Simulation summary

Q: What does DFT-r2SCAN give for La$_{6}$Al$_{2}$Ge (space group #189)?
A: The volume is 31.8 Å³ per atom.